Computed values

With DFT-r2SCAN, we obtain for an ordered alloy formed by replacing 1 out of every 16 Cu atoms with Rh in copper (Cu) in Fm-3m (neutral Cu15Rh cell with Im-3m symmetry, [110] tension, lateral contraction and shears free to relax) an ε_trans (⊥ load, ⊥ [001]) at ε_axial = +1% of 0.1 %, an ε_trans (⊥ load, ⊥ [001]) at ε_axial = +2.5% of 0.4 %, an ε_trans (⊥ load, ⊥ [001]) at ε_axial = +5% of 0.9 %, an ε_trans (⊥ load, ⊥ [001]) at ε_axial = +6.2% of 1.3 %, an ε_trans (⊥ load, ⊥ [001]) at ε_axial = +7.5% of 1.7 % and an ε_trans (⊥ load, ⊥ [001]) at ε_axial = +8.8% of 2.2 %. With DFT-r2SCAN, we obtain for LiF in Fm-3m (in tension along [110], other stresses relaxed) (remark: past the first instability in r2SCAN) an ε_trans (⊥ load, ⊥ [001]) at ε_axial = +30% of 2.5 %, an ε_trans (⊥ load, ⊥ [001]) at ε_axial = +32.5% of 2.9 % and an ε_trans (⊥ load, ⊥ [001]) at ε_axial = +35% of 3.4 %. Calculations on hafnium(IV) carbide (HfC) in Fm-3m ([111] tensile deformation with full transverse and shear relaxation) with DFT-r2SCAN yield an ε_trans (⊥ load, ⊥ [1-10]) at ε_axial = +1% of -0.2 %, an ε_trans (⊥ load, ⊥ [1-10]) at ε_axial = +2.5% of -0.5 %, an ε_trans (⊥ load, ⊥ [1-10]) at ε_axial = +5% of -0.9 %, an ε_trans (⊥ load, ⊥ [1-10]) at ε_axial = +7.5% of -1.2 %, an ε_trans (⊥ load, ⊥ [1-10]) at ε_axial = +10% of -1.5 % and an ε_trans (⊥ load, ⊥ [1-10]) at ε_axial = +12.5% of -1.8 %. Calculations on cobalt metal (Co) in P6_3/mmc ([10-11] tensile deformation with full transverse and shear relaxation) with DFT-PBEsol yield an ε_trans (⊥ load, ⊥ [-12-10]) at ε_axial = +1% of -0.3 %, an ε_trans (⊥ load, ⊥ [-12-10]) at ε_axial = +2.5% of -0.8 %, an ε_trans (⊥ load, ⊥ [-12-10]) at ε_axial = +5% of -1.6 %, an ε_trans (⊥ load, ⊥ [-12-10]) at ε_axial = +6.2% of -2.1 %, an ε_trans (⊥ load, ⊥ [-12-10]) at ε_axial = +7.5% of -2.9 % and an ε_trans (⊥ load, ⊥ [-12-10]) at ε_axial = +8.1% of -3.5 %. Calculations on barium difluoride (BaF2) in Fm-3m (fluorite structure, uniaxial tension along [110], all other stress components relaxed) with DFT-r2SCAN (remark: past the first instability in r2SCAN) yield a transverse strain ε_[001] under an applied tensile strain of 32.5% of -3.6 %. With DFT-r2SCAN, we obtain for AlP in F-43m (in tension along [110], other stresses relaxed) a transverse strain ε_[001] under an applied tensile strain of 1% of -0.5 %, a transverse strain ε_[001] under an applied tensile strain of 2.5% of -1.2 %, a transverse strain ε_[001] under an applied tensile strain of 5% of -2.5 %, a transverse strain ε_[001] under an applied tensile strain of 7.5% of -3.9 %, a transverse strain ε_[001] under an applied tensile strain of 10% of -5.3 % and a transverse strain ε_[001] under an applied tensile strain of 12.5% of -6.8 %. Calculations on niobium trialuminide (NbAl3) in I4/mmm (D0₂₂ type, tensile loading along [001] superimposed on 2 GPa hydrostatic tension held fixed, remaining stresses relaxed, stress and strain referred to the hydrostatically stretched state) with DFT-r2SCAN (remark: past the first instability in r2SCAN) yield a transverse strain ε_[100] under an applied tensile strain of 17.5% of -1.1 %, a transverse strain ε_[100] under an applied tensile strain of 20% of -1.2 %, a transverse strain ε_[100] under an applied tensile strain of 22.5% of -1.3 %, a transverse strain ε_[100] under an applied tensile strain of 25% of -1.4 %, a transverse strain ε_[100] under an applied tensile strain of 27.5% of -1.5 % and a transverse strain ε_[100] under an applied tensile strain of 30% of -1.5 %. With DFT-r2SCAN, we obtain for an ordered alloy formed by replacing 1 out of every 16 Mo atoms with Li in molybdenum (Mo) in Im-3m (Mo15Li (Pm-3m), neutral cell, [100] uniaxial tension with lateral and shear stresses relaxed) a transverse strain ε_[010] under an applied tensile strain of 1% of -0.3 %, a transverse strain ε_[010] under an applied tensile strain of 2.5% of -0.6 %, a transverse strain ε_[010] under an applied tensile strain of 5% of -1.3 %, a transverse strain ε_[010] under an applied tensile strain of 7.5% of -1.9 %, a transverse strain ε_[010] under an applied tensile strain of 10% of -2.6 % and a transverse strain ε_[010] under an applied tensile strain of 12.5% of -3.3 %. Calculations on boron monophosphide (BP) in F-43m ([110] tensile deformation with full transverse and shear relaxation) with DFT-r2SCAN (remark: past the first instability in r2SCAN) yield a transverse strain ε_[001] under an applied tensile strain of 22.5% of -5.4 %, a transverse strain ε_[001] under an applied tensile strain of 25% of -6.4 %, a transverse strain ε_[001] under an applied tensile strain of 27.5% of -7.2 %, a transverse strain ε_[001] under an applied tensile strain of 30% of -8.3 % and a transverse strain ε_[001] under an applied tensile strain of 32.5% of -9.2 %. Calculations on elemental silicon (Si) in P6_3/mmc (hexagonal-diamond structure, in tension along [2-1-10], other stresses relaxed) with DFT-r2SCAN yield an ε_trans (⊥ load, ⊥ [0001]) at ε_axial = +15% of -4.5 %, an ε_trans (⊥ load, ⊥ [0001]) at ε_axial = +17.5% of -5.3 %, an ε_trans (⊥ load, ⊥ [0001]) at ε_axial = +20% of -6.2 %, an ε_trans (⊥ load, ⊥ [0001]) at ε_axial = +22.5% of -7.7 %, an ε_trans (⊥ load, ⊥ [0001]) at ε_axial = +25% of -9.5 % and an ε_trans (⊥ load, ⊥ [0001]) at ε_axial = +25.6% of -10.1 %. Calculations on an ordered alloy formed by replacing 1 out of every 16 Ru atoms with Y in elemental ruthenium (Ru) in P6_3/mmc (P-6m2 Ru15Y cell, zero net charge, [0001] tensile loading, transverse and shear stresses relaxed) with DFT-r2SCAN (remark: run without spin, though a magnetic state lies lower at the highest stress) yield a transverse strain ε_[2-1-10] under an applied tensile strain of 1% of -0.2 %, a transverse strain ε_[2-1-10] under an applied tensile strain of 2.5% of -0.6 %, a transverse strain ε_[2-1-10] under an applied tensile strain of 5% of -1.1 %, a transverse strain ε_[2-1-10] under an applied tensile strain of 7.5% of -1.5 %, a transverse strain ε_[2-1-10] under an applied tensile strain of 10% of -2.0 % and a transverse strain ε_[2-1-10] under an applied tensile strain of 12.5% of -2.4 %. With DFT-r2SCAN, we obtain for trigermanium tetranitride (Ge3N4) in P6_3/m (isostructural with β-Si3N4, [0001] tensile strain under uniaxial stress conditions) an ε_trans (⊥ load, ⊥ [2-1-10]) at ε_axial = +15% of -3.2 %, an ε_trans (⊥ load, ⊥ [2-1-10]) at ε_axial = +17.5% of -3.8 %, an ε_trans (⊥ load, ⊥ [2-1-10]) at ε_axial = +20% of -4.7 %, an ε_trans (⊥ load, ⊥ [2-1-10]) at ε_axial = +22.5% of -5.6 % and an ε_trans (⊥ load, ⊥ [2-1-10]) at ε_axial = +25% of -6.6 %. With DFT-r2SCAN, we obtain for trisilicon tetranitride (Si3N4) in P31c (α-Si3N4-type, uniaxial tension along [0001], other stresses relaxed) a transverse strain ε_[1-100] under an applied tensile strain of 30% of -6.3 %. Calculations on yttrium sesquioxide (Y2O3) in Ia-3 (bixbyite (Ia-3), pulled along [110], other stress components allowed to relax) with DFT-r2SCAN yield a transverse strain ε_[001] under an applied tensile strain of 1% of -0.4 %, a transverse strain ε_[001] under an applied tensile strain of 2.5% of -1.0 %, a transverse strain ε_[001] under an applied tensile strain of 5% of -2.1 %, a transverse strain ε_[001] under an applied tensile strain of 7.5% of -3.2 %, a transverse strain ε_[001] under an applied tensile strain of 10% of -4.3 % and a transverse strain ε_[001] under an applied tensile strain of 12.5% of -5.4 %. Calculations on zinc monoxide (ZnO) in P6_3mc (wurtzite, [0001] tension under constant 2 GPa hydrostatic tensile stress, other stress components relaxed, stress and strain relative to the hydrostatic state) with DFT-r2SCAN yield an ε_trans (⊥ load, ⊥ [2-1-10]) at ε_axial = +1% of -0.3 %, an ε_trans (⊥ load, ⊥ [2-1-10]) at ε_axial = +2.5% of -0.8 %, an ε_trans (⊥ load, ⊥ [2-1-10]) at ε_axial = +5% of -1.5 %, an ε_trans (⊥ load, ⊥ [2-1-10]) at ε_axial = +7.5% of -2.2 %, an ε_trans (⊥ load, ⊥ [2-1-10]) at ε_axial = +10% of -2.7 % and an ε_trans (⊥ load, ⊥ [2-1-10]) at ε_axial = +12.5% of -3.1 %. With DFT-r2SCAN, we obtain for zirconium(III) nitride (ZrN) in Fm-3m ([110] tensile deformation with full transverse and shear relaxation) an ε_trans (⊥ load, ⊥ [001]) at ε_axial = +1% of -0.4 %, an ε_trans (⊥ load, ⊥ [001]) at ε_axial = +2.5% of -1.0 %, an ε_trans (⊥ load, ⊥ [001]) at ε_axial = +5% of -1.9 %, an ε_trans (⊥ load, ⊥ [001]) at ε_axial = +7.5% of -2.6 %, an ε_trans (⊥ load, ⊥ [001]) at ε_axial = +10% of -3.2 % and an ε_trans (⊥ load, ⊥ [001]) at ε_axial = +12.5% of -3.6 %. With DFT-r2SCAN, we obtain for boron monoarsenide (BAs) in F-43m (under uniaxial compression along [111], all other stress components relaxed) a transverse strain perpendicular to the loading direction and to [1-10] at 23.1% compressive strain of 5.7 %, a transverse strain perpendicular to the loading direction and to [1-10] at 23.6% compressive strain of 6.1 %, a transverse strain perpendicular to the loading direction and to [1-10] at 24% compressive strain of 6.5 %, a transverse strain perpendicular to the loading direction and to [1-10] at 24.5% compressive strain of 6.9 %, a transverse strain perpendicular to the loading direction and to [1-10] at 25% compressive strain of 7.4 % and a transverse strain perpendicular to the loading direction and to [1-10] at 26% compressive strain of 9.0 %. Calculations on an ordered alloy with Rh on 1 of 16 W sites in W in Im-3m (neutral W15Rh cell of symmetry Pm-3m, in tension along [100], other stresses relaxed) with DFT-r2SCAN yield a transverse strain ε_[010] under an applied tensile strain of 1% of -0.3 %, a transverse strain ε_[010] under an applied tensile strain of 2.5% of -0.7 %, a transverse strain ε_[010] under an applied tensile strain of 5% of -1.5 %, a transverse strain ε_[010] under an applied tensile strain of 7.5% of -2.2 %, a transverse strain ε_[010] under an applied tensile strain of 10% of -3.0 % and a transverse strain ε_[010] under an applied tensile strain of 12.5% of -3.9 %. With DFT-r2SCAN, we obtain for burnt lime (CaO) in Fm-3m ([100] tensile deformation with full transverse and shear relaxation) (remark: past the first instability in r2SCAN) an ε_trans (⊥ load, ⊥ [010]) at ε_axial = +10% of -1.6 %, an ε_trans (⊥ load, ⊥ [010]) at ε_axial = +12.5% of -2.0 %, an ε_trans (⊥ load, ⊥ [010]) at ε_axial = +15% of -2.2 %, an ε_trans (⊥ load, ⊥ [010]) at ε_axial = +17.5% of -2.5 %, an ε_trans (⊥ load, ⊥ [010]) at ε_axial = +20% of -2.7 % and an ε_trans (⊥ load, ⊥ [010]) at ε_axial = +22.5% of -2.9 %. With DFT-r2SCAN, we obtain for niobium disilicide (NbSi2) in P6_222 (C40 structure, uniaxial tension along [10-10], all other stress components relaxed) a transverse strain ε_[-12-10] under an applied tensile strain of 15% of -2.1 %, a transverse strain ε_[-12-10] under an applied tensile strain of 17.5% of -2.2 % and a transverse strain ε_[-12-10] under an applied tensile strain of 20% of -1.4 %. Calculations on dipalladium silicide (Pd2Si) in P-62m (Fe2P prototype, [0001] tensile loading, all other stresses zero) with DFT-r2SCAN (remark: past the first instability in r2SCAN) yield a transverse strain ε_[2-1-10] under an applied tensile strain of 12.5% of -4.0 %, a transverse strain ε_[2-1-10] under an applied tensile strain of 15% of -4.6 %, a transverse strain ε_[2-1-10] under an applied tensile strain of 17.5% of -5.1 %, a transverse strain ε_[2-1-10] under an applied tensile strain of 20% of -5.6 %, a transverse strain ε_[2-1-10] under an applied tensile strain of 22.5% of -6.0 % and a transverse strain ε_[2-1-10] under an applied tensile strain of 25% of -6.4 %. With DFT-r2SCAN, we obtain for an ordered alloy formed by replacing 1 out of every 8 N atoms with O in titanium(III) nitride (TiN) in Fm-3m (neutral Ti8N7O cell of symmetry Fm-3m, in tension along [100], other stresses relaxed) an ε_trans (⊥ load, ⊥ [010]) at ε_axial = +1% of -0.2 %, an ε_trans (⊥ load, ⊥ [010]) at ε_axial = +2.5% of -0.4 %, an ε_trans (⊥ load, ⊥ [010]) at ε_axial = +5% of -0.9 %, an ε_trans (⊥ load, ⊥ [010]) at ε_axial = +7.5% of -1.3 %, an ε_trans (⊥ load, ⊥ [010]) at ε_axial = +10% of -1.6 % and an ε_trans (⊥ load, ⊥ [010]) at ε_axial = +11.2% of -1.8 %. With DFT-r2SCAN, we obtain for cobalt monoaluminide (CoAl) in Pm-3m (uniaxial tension along [111] superimposed on a constant hydrostatic pressure of 4 GPa, other stress components relaxed, stress and strain relative to the hydrostatic state) (remark: run without spin, though a magnetic state lies lower at the highest stress) a transverse strain ε_[1-10] under an applied tensile strain of 15% of -2.7 %, a transverse strain ε_[1-10] under an applied tensile strain of 17.5% of -3.2 %, a transverse strain ε_[1-10] under an applied tensile strain of 20% of -3.7 %, a transverse strain ε_[1-10] under an applied tensile strain of 22.5% of -4.1 %, a transverse strain ε_[1-10] under an applied tensile strain of 25% of -4.6 % and a transverse strain ε_[1-10] under an applied tensile strain of 27.5% of -5.0 %. Calculations on titanium(IV) oxide (TiO2) in I4_1/amd (anatase, pulled along [110] with all other stresses relaxed to zero) with DFT-r2SCAN yield an ε_trans (⊥ load, ⊥ [001]) at ε_axial = +1% of -0.4 %, an ε_trans (⊥ load, ⊥ [001]) at ε_axial = +2.5% of -1.0 % and an ε_trans (⊥ load, ⊥ [001]) at ε_axial = +5% of -1.9 %. Calculations on zinc monoselenide (ZnSe) in F-43m ([111] tensile deformation with full transverse and shear relaxation) with DFT-r2SCAN yield an ε_trans (⊥ load, ⊥ [1-10]) at ε_axial = +13.6% of -2.0 %, an ε_trans (⊥ load, ⊥ [1-10]) at ε_axial = +15% of -1.9 % and an ε_trans (⊥ load, ⊥ [1-10]) at ε_axial = +17.5% of -1.5 %.